{"compound": "PdSnSe4", "space_group": "C2/m", "system": "started as C2/m", "method": "r2SCAN+rVV10", "d_min(Pd–any atom) [Å]": 2.528}